Simulation summary

Within vdW-DF2, N<sub>2</sub>O(ads) on clean Ta(110) (coverage 0.81 per nm², intact) (remark: at best metastable, as a reacted form is lower in r2SCAN+rVV10) is found to have a minimum N-Ta distance between adsorbate N and surface Ta of 2.11 Å.